{"compound": "MoPt2Ag", "space_group": "P4/mmm", "method": "r2SCAN meta-GGA", "interband contribution to ε_2 at 0.5 eV": 68, "interband contribution to ε_2 at 0.75 eV": 67, "interband contribution to ε_2 at 1 eV": 52, "interband contribution to ε_2 at 1.25 eV": 42, "interband contribution to ε_2 at 1.5 eV": 35, "interband contribution to ε_2 at 2 eV": 24}
{"compound": "CaCoBN", "space_group": "P4/nmm", "method": "r²SCAN + SOC", "orbital magnetic moment of cobalt with spins along c [μB]": 0.068, "Co orbital magnetic moment (spin quantization axis along a) [μB]": 0.047}
{"compound": "AlAm2TaO6", "space_group": "I4/m", "method": "r2SCAN meta-GGA", "3p orbital population per Al atom (occupied states)": 0.6, "normalized first moment of the occupied Al 3p projected density of states about the VBM [eV]": -7.90, "6d orbital population per Am atom (occupied states)": 0.9, "normalized first moment of the occupied Am 6d projected density of states about the VBM [eV]": -6.42, "5f orbital population per Am atom (occupied states)": 6.8, "normalized first moment of the occupied Am 5f projected density of states about the VBM [eV]": -0.34}
{"compound": "Ca2Mg2Cu3", "space_group": "C2/m", "method": "r2SCAN meta-GGA", "spectral width of the indefinite-permittivity range [eV]": 0.00, "mean imaginary part of the interband dielectric function from 800 to 2500 nm": 38}
{"compound": "AlSn4Sb5", "space_group": "R3m", "method": "r²SCAN+rVV10", "calculated lowest direct bandgap including spin-orbit interaction [eV]": 0.43}
{"compound": "Ca2NiAgN", "space_group": "P4/mmm", "method": "r2SCAN meta-GGA", "ratio of absorption cross-section to particle volume for a small sphere suspended in water at wavelengths of 400 to 700 nm [μm²/μm³]": 26, "ratio of absorption cross-section to particle volume for a small sphere suspended in water at wavelengths of 700 to 1350 nm [μm²/μm³]": 5.4}
{"compound": "TlHg2PdBr8", "space_group": "P-1", "method": "r²SCAN+rVV10", "shortest Pd–Br distance [Å]": 2.46, "shortest Hg–Br distance [Å]": 2.48, "shortest Tl–Br distance [Å]": 2.89}
{"compound": "Ti2VIr3", "space_group": "Pmmm", "method": "r2SCAN meta-GGA", "electric field gradient V_zz at Ti [×10²¹ V/m²]": -0.90, "η of the EFG at Ti": 0.47, "size of the Ti NMR quadrupolar coupling C_Q [MHz]": 5.40, "frequency of the uppermost Ti NQR line [MHz]": 1.13, "electric field gradient V_zz at V [×10²¹ V/m²]": 1.16, "η of the EFG at V": 0.66}